Calculated properties

| compound | system | theory | remark | activation barrier from the adsorbed reactant [eV] |
|---|---|---|---|---|
| the reaction Si2H6* → SiH3SiH2* + H* on Mo(110) precovered with 4.5 N(CH3)2 per nm² | 1.12 nm² cell | optB88-vdW//rev-vdW-DF2 | the same calculation in rev-vdW-DF2 missed its lab check on clean surfaces' barriers; it may split as it lands; the saddle is mainly another motion than the bond's breaking | 0.96 |
| cyclo[C(C(C)(CH3))CHCHC(CH3)CHCH]* → cyclo[C(C(C)(CH3))CHCHC(CH2)CHCH]* + H* on Ru(0001) | - | RPBE//rev-vdW-DF2 | - | 0.69 |